First-principles data

CuAlTe₂(110) [I4̄2d] with an InP(110) [F4̄3m] overlayer, fit 3 / r2SCAN+rVV10 / W_sep: 0.63 J m-2 / minimum film–substrate interatomic distance: 2.26 Å / interface dipole: 0.01 eV
Ir solute in Ni at 900 K / DFT (r2SCAN) / free energy of grain boundary segregation: -0.205 eV / segregation energy at the most favorable site: -0.434 eV / solute misfit volume: 4.855 Å^3
Au(001) on KCl(001) (rock salt structure) / r2SCAN+rVV10 (remark: this method failed a lab check: a work of adhesion's change between two substrates) / W_sep: 0.43 J m-2 / metal–substrate work of adhesion Wa (not exceeding 2σ_metal): 0.43 J m-2 / contact angle: 134 °
TlCl(110) [Pm3̄m] on top of Y₂O₃(110) [Ia3̄] / r2SCAN+rVV10 with HSE06 band edges / valence-band offset (TlCl minus Y₂O₃): 1.32 eV / conduction-band offset (TlCl minus Y₂O₃): -2.09 eV
BAs(001)–Pt₇Cu interface / r2SCAN with HSE06 band edges (remark: this method failed its lab check) / n-type barrier height: 1.29 eV / p-type barrier height: 0.47 eV
AlN(0001)–ScAl₃ interface / DFT (r2SCAN) / γ_int: 1.86 J m-2
Ru(0001)/SiO₂(001) (α-cristobalite type) interface / r2SCAN+rVV10 with HSE06 band edges / n-type barrier height: 3.59 eV
Zn₂SnO₄(101) [Imma] [spinel (111)] with a SrMg₂N₂(0001) [P3̄m1] overlayer / r2SCAN+rVV10 / W_sep: 2.06 J m-2 / shortest distance across the interface: 1.84 Å / interface dipole: 0.24 eV